DFT results

## Cu₃AgSr₄ (Pmm2, orthorhombic), ε_[100] = -0.5%, uniaxial
vdW-DF results
density of states within about 0.2 eV of the Fermi level: 0.547 states/eV per atom

## NiCuCs₂Cl₆ (P-3m1, trigonal)
r²SCAN+SOC results
magnetic moment: 0.3 μB/atom

## post-perovskite Fe₂O₃ (Cmcm, orthorhombic)
r²SCAN-L results
density of states within about 0.2 eV of the Fermi level: 0.752 states/eV per atom
spin polarisation near the Fermi level: 2.65 %
largest spin moment on one atom: 3.879 μB
observed: Fe2O3 (α, corundum, R-3c): ordered moment = 5 μB (for Fe, approximate, neutron diffraction)

## C₆H₆In₂Br₂Se₄ (P-1, triclinic), at p = 1 GPa
r²SCAN+D3(BJ) results
electron effective mass: 0.74 m_e

## In₂TlCsICl₃ (Pm, monoclinic)
LAK results
calculated band gap: 2.6 eV

## In5C3N (P63mc)
SOGGA11 results
volume: 17 Å³/atom

## VMnGaC (P-6m2)
PET-OMat-S (machine-learned potential) results
elastic constant C44: 117.0 GPa
Poisson's ratio (Hill average): 0.224
longitudinal speed of sound in a polycrystal: 6.607 km/s
transverse speed of sound in a polycrystal: 3.941 km/s
elastic Debye temperature: 574.5 K

## Fe6PtPdNi2 (P4mm), -1.5% biaxial strain in the (001) plane
HISS results
magnetic moment: 2.1 μB/atom

## Au₆LuY (Pmm2, orthorhombic), ε_[001] = +1.5%, uniaxial
HSE06 results
calculated band gap: 0.0 eV

## SnAu₄Sc (F-43m, cubic)
SevenNet-0 (machine-learned potential) results
lowest optical phonon at the zone centre (negative if imaginary): -43.57 cm⁻¹

## Co2Pt7 (P-31m), on the lattice of Rh2Pt7
HSE06 results
magnetic moment: 0.8 μB/atom

## Sr2Ni2As2N (C2/m)
HSE06 results
remark: doubtful: it includes the strain energy of another functional's geometry
formation energy: -0.6 eV/atom

## BaMoV2O8 (P-3m1)
PBEsol results
remark: doubtful
volume: 16 Å³/atom

## In₂Si₂S₅O (Cm, monoclinic)
PBEsol results
volume: 20 Å³/atom

## Y₂SiCrO₈ (I-4, tetragonal)
MACE-MPA-0 (machine-learned potential) results
elastic constant C44: 53.37 GPa
Poisson's ratio (Hill average): 0.323
longitudinal speed of sound in a polycrystal: 6.944 km/s
transverse speed of sound in a polycrystal: 3.552 km/s
elastic Debye temperature: 520.9 K

## IrCo₇Ti₈ (I4/mmm, tetragonal), at p = 16 GPa
r2SCAN results
magnetic moment: 0.4 μB/atom